When InGa3Al6As6Sb4 [#5] is calculated with DFT-PBEsol, the energy of mixing from Ga2Al3As3Sb2 and In2Al3As3Sb2 in the I-4m2 structure is 0.644 meV/atom and the hole mass (harmonic mean over directions) is 0.135 m_e.